DFT results

YPtAg [P21/m, monoclinic]
functional: HSE12+SOC
N(E) within ~0.4 eV of EF: 0.358 states/eV per atom

TiCoSi [Pnma, orthorhombic]
functional: PBEsol
N(E) within ~0.4 eV of EF: 0.767 states/eV per atom